Relaxed structures from a DFT study of Ag on Ga's site in GaN (P63mc)

They can include metastable forms, forms that only their symmetry keeps from distorting, and reference structures, such as a clean host or a free molecule. Many lattices were held, and may come from another functional. Learned potentials proposed many of the starting structures, and made any amorphous part.

A supercell with the defect (1 Ag, 77 Ga and 78 N atoms, charge -2), relaxed in r2SCAN:
156
Lattice="11.1438 -2.7574 5.1846 -1.592 -8.2721 10.3692 6.3679 -5.5148 -10.3692" pbc="T T T"
N 7.965 -6.44 -8.411
Ga 6.366 -7.338 -7.781
N 9.536 -7.36 -5.823
N 6.361 -7.348 -5.825
N 12.683 -7.35 -5.821
N 4.741 -4.617 -5.775
Ga 6.375 -9.186 -5.192
Ga 4.769 -6.443 -5.165
Ga 7.955 -6.441 -5.169
Ga 11.122 -6.435 -5.184
N 6.387 -9.187 -3.257
N 9.557 -9.191 -3.23
N 12.735 -9.192 -3.233
N 15.912 -9.196 -3.229
N 4.775 -6.448 -3.213
N 7.958 -6.44 -3.218
N 11.135 -6.434 -3.228
N 3.179 -3.676 -3.216
N 6.365 -3.679 -3.248
Ga 4.778 -10.097 -2.591
Ga 7.956 -10.114 -2.592
Ga 11.146 -10.11 -2.592
Ga 14.33 -10.11 -2.597
Ga 6.368 -7.368 -2.571
Ga 9.548 -7.355 -2.585
Ga 12.734 -7.351 -2.595
Ga 15.914 -7.356 -2.568
Ga 4.78 -4.599 -2.597
Ga 7.953 -4.593 -2.604
N 4.78 -9.835 -0.74
N 7.972 -10.107 -0.639
N 11.152 -10.106 -0.637
N 14.324 -10.113 -0.642
N 9.559 -7.35 -0.632
N 12.731 -7.351 -0.637
N 3.153 -7.313 -0.629
N 6.403 -7.317 -0.626
N 4.788 -4.607 -0.639
N 7.969 -4.581 -0.649
N 11.148 -4.599 -0.649
N 3.206 -1.883 -0.628
Ga 7.966 -11.961 -0.003
Ga 11.167 -11.947 0.006
Ga 14.333 -11.95 -0.007
Ga 3.194 -9.186 -0.006
Ga 6.365 -9.186 -0.001
Ga 9.551 -9.193 0.002
Ga 12.741 -9.188 0.004
Ga 4.78 -6.448 -0.008
Ga 7.972 -6.414 0.005
Ga 11.146 -6.433 0.004
Ga 14.321 -6.433 0.017
Ga 3.196 -3.695 0
Ga 6.372 -3.677 -0.001
Ga 1.604 -0.914 -0.005
Ag 4.774 -11.943 0.065
N 14.315 -11.944 1.928
N 9.556 -3.691 1.924
N 9.55 -14.707 1.952
N 7.968 -11.952 1.961
N 11.149 -11.945 1.959
N 3.182 -9.184 1.957
N 6.37 -9.186 1.962
N 9.55 -9.193 1.958
N 12.736 -9.19 1.956
N 1.586 -6.429 1.957
N 4.778 -6.435 1.953
N 7.964 -6.429 1.958
N 11.143 -6.437 1.956
N 3.19 -3.684 1.955
N 6.373 -3.675 1.955
N 4.773 -11.951 2.292
Ga 6.37 -12.87 2.614
Ga 9.553 -12.867 2.59
Ga 12.743 -12.872 2.592
Ga 4.775 -10.109 2.615
Ga 7.95 -10.118 2.59
Ga 11.144 -10.11 2.595
Ga 14.326 -10.123 2.61
Ga 3.183 -7.355 2.587
Ga 6.371 -7.355 2.591
Ga 9.551 -7.352 2.594
Ga 12.734 -7.352 2.601
Ga 1.592 -4.59 2.587
Ga 4.782 -4.598 2.593
Ga 7.971 -4.588 2.605
Ga 11.143 -4.587 2.591
Ga 3.182 -1.839 2.589
Ga 6.372 -1.832 2.599
N 14.093 -15.758 4.443
N 9.553 -12.866 4.549
N 12.732 -12.865 4.544
N 1.596 -10.113 4.545
N 11.136 -10.11 4.548
N 6.361 -7.362 4.548
N 9.551 -7.359 4.548
N 3.181 -7.349 4.541
N 1.595 -4.591 4.533
N 4.774 -4.6 4.546
N 11.141 -4.598 4.542
N 6.397 -12.886 4.592
N 4.769 -10.078 4.593
N 7.955 -10.111 4.551
N 12.726 -7.345 4.552
N 7.938 -4.638 4.551
Ga 4.771 -11.951 5.133
Ga 12.73 -14.719 5.178
Ga 7.965 -11.95 5.195
Ga 11.151 -11.955 5.182
Ga 3.177 -9.182 5.201
Ga 6.364 -9.192 5.198
Ga 9.547 -9.195 5.184
Ga 12.723 -9.179 5.188
Ga 1.593 -6.427 5.177
Ga 4.773 -6.437 5.184
Ga 7.95 -6.448 5.185
Ga 11.139 -6.421 5.183
Ga 3.185 -3.679 5.184
Ga 6.373 -3.673 5.175
Ga 9.54 -3.67 5.178
N 12.725 -14.71 7.142
N 7.966 -11.944 7.148
N 11.147 -11.95 7.137
N 6.37 -9.191 7.149
N 9.553 -9.19 7.136
N 1.606 -6.422 7.111
N 4.777 -6.434 7.136
N 7.959 -6.44 7.139
N 11.143 -6.429 7.137
N 3.172 -9.185 7.153
Ga 9.554 -12.869 7.774
Ga 12.748 -12.875 7.772
Ga 1.58 -10.105 7.797
Ga 4.768 -10.116 7.768
Ga 7.962 -10.107 7.781
Ga 11.144 -10.112 7.775
Ga 0.012 -7.358 7.78
Ga 6.366 -7.352 7.777
Ga 9.554 -7.35 7.774
Ga 3.176 -7.345 7.794
N 0.236 -7.486 9.631
N 4.778 -10.115 9.722
N 7.966 -10.104 9.727
N 11.145 -10.111 9.723
N 6.382 -7.351 9.72
N 9.56 -7.351 9.723
N 3.239 -7.347 9.739
Ga 11.147 -11.954 10.362
Ga 7.967 -11.946 10.359
Ga 3.181 -9.189 10.363
Ga 6.364 -9.188 10.358
Ga 9.556 -9.188 10.378
N 11.14 -11.965 12.297
N 6.353 -9.181 12.293
N 9.553 -9.19 12.315
Ga 7.948 -10.115 12.96
